Calculated properties

Cs4Cd2GeSiTe8 (P-42m) was studied in r2SCAN+rVV10, where its lattice thermal conductivity along a at 300 K by the Boltzmann equation in r2SCAN equals 0.62 W/(m K), its lattice thermal conductivity along b at 300 K by the Boltzmann equation in r2SCAN equals 0.62 W/(m K), its lattice thermal conductivity along c at 300 K by the Boltzmann equation in r2SCAN equals 1.28 W/(m K), its free path beyond which half of the heat is carried at 300 K by the Boltzmann equation in r2SCAN equals 13.0 nm, its mean lattice thermal conductivity with one isotope of each element at 300 K by the Boltzmann equation in r2SCAN equals 0.85 W/(m K) and its share of the heat-carrying phonons' scattering that is by four-phonon collisions at 300 K by the Boltzmann equation in r2SCAN equals 10.3 %.
Within r2SCAN+rVV10, TaOBr2 (C2/m) is found to have a lattice thermal conductivity along a at 300 K by the Boltzmann equation in r2SCAN of 13.64 W/(m K), a lattice thermal conductivity along b at 300 K by the Boltzmann equation in r2SCAN of 1.05 W/(m K), a lattice thermal conductivity along c at 300 K by the Boltzmann equation in r2SCAN of 11.35 W/(m K), a free path beyond which half of the heat is carried at 300 K by the Boltzmann equation in r2SCAN of 39.9 nm, a mean lattice thermal conductivity with one isotope of each element at 300 K by the Boltzmann equation in r2SCAN of 9.36 W/(m K) and a share of the heat-carrying phonons' scattering that is by four-phonon collisions at 300 K by the Boltzmann equation in r2SCAN of 9.0 %.
the zinc platinum tin oxide Zn2Pt2SnO8 (Pm) was studied in r2SCAN, where its lattice thermal conductivity along a at 300 K by the Boltzmann equation in r2SCAN equals 12.09 W/(m K), its lattice thermal conductivity along b at 300 K by the Boltzmann equation in r2SCAN equals 28.37 W/(m K), its lattice thermal conductivity along c at 300 K by the Boltzmann equation in r2SCAN equals 7.91 W/(m K), its free path beyond which half of the heat is carried at 300 K by the Boltzmann equation in r2SCAN equals 92.2 nm, its mean lattice thermal conductivity with one isotope of each element at 300 K by the Boltzmann equation in r2SCAN equals 16.48 W/(m K) and its share of the heat-carrying phonons' scattering that is by four-phonon collisions at 300 K by the Boltzmann equation in r2SCAN equals 7.5 %.
CsIn(TeO3)BrCl (P21/c) was studied in r2SCAN, where its lattice thermal conductivity along a at 300 K by the Boltzmann equation in r2SCAN equals 0.37 W/(m K), its lattice thermal conductivity along b at 300 K by the Boltzmann equation in r2SCAN equals 0.57 W/(m K), its lattice thermal conductivity along c at 300 K by the Boltzmann equation in r2SCAN equals 0.25 W/(m K), its free path beyond which half of the heat is carried at 300 K by the Boltzmann equation in r2SCAN equals 3.6 nm, its mean lattice thermal conductivity with one isotope of each element at 300 K by the Boltzmann equation in r2SCAN equals 0.40 W/(m K) and its share of the heat-carrying phonons' scattering that is by four-phonon collisions at 300 K by the Boltzmann equation in r2SCAN equals 20.2 %.
Within r2SCAN+rVV10, Zn2Sn2SbAs3 (C2) is found to have a lattice thermal conductivity along a at 300 K by the Boltzmann equation in r2SCAN of 13.38 W/(m K), a lattice thermal conductivity along b at 300 K by the Boltzmann equation in r2SCAN of 12.46 W/(m K), a lattice thermal conductivity along c at 300 K by the Boltzmann equation in r2SCAN of 13.37 W/(m K), a free path beyond which half of the heat is carried at 300 K by the Boltzmann equation in r2SCAN of 216.8 nm, a mean lattice thermal conductivity with one isotope of each element at 300 K by the Boltzmann equation in r2SCAN of 13.32 W/(m K) and a share of the heat-carrying phonons' scattering that is by four-phonon collisions at 300 K by the Boltzmann equation in r2SCAN of 10.8 %.
Sc2SeS2 (Immm) was studied in r2SCAN, where its lattice thermal conductivity along a at 300 K by the Boltzmann equation in r2SCAN equals 12.58 W/(m K), its lattice thermal conductivity along b at 300 K by the Boltzmann equation in r2SCAN equals 9.76 W/(m K), its lattice thermal conductivity along c at 300 K by the Boltzmann equation in r2SCAN equals 7.47 W/(m K), its free path beyond which half of the heat is carried at 300 K by the Boltzmann equation in r2SCAN equals 36.5 nm, its mean lattice thermal conductivity with one isotope of each element at 300 K by the Boltzmann equation in r2SCAN equals 10.09 W/(m K) and its share of the heat-carrying phonons' scattering that is by four-phonon collisions at 300 K by the Boltzmann equation in r2SCAN equals 13.7 %.
Ge2Te3 (P-31m) was studied in r2SCAN+rVV10 (remark: without scattering by electrons), where its lattice thermal conductivity along a at 300 K by the Boltzmann equation in r2SCAN equals 2.40 W/(m K), its lattice thermal conductivity along b at 300 K by the Boltzmann equation in r2SCAN equals 2.40 W/(m K), its lattice thermal conductivity along c at 300 K by the Boltzmann equation in r2SCAN equals 0.94 W/(m K) and its lattice thermal conductivity in its best direction at 300 K by the Boltzmann equation in r2SCAN equals 2.40 W/(m K).
Within r2SCAN, the cobalt vanadium selenide CoV2Se4 (C2/m) (remark: without scattering by spins) is found to have a lattice thermal conductivity along a at 300 K by the Boltzmann equation in r2SCAN of 2.73 W/(m K), a lattice thermal conductivity along b at 300 K by the Boltzmann equation in r2SCAN of 4.29 W/(m K), a lattice thermal conductivity along c at 300 K by the Boltzmann equation in r2SCAN of 3.79 W/(m K), a mean lattice thermal conductivity with one isotope of each element at 300 K by the Boltzmann equation in r2SCAN of 3.69 W/(m K) and a lattice thermal conductivity in its best direction at 300 K by the Boltzmann equation in r2SCAN of 4.29 W/(m K).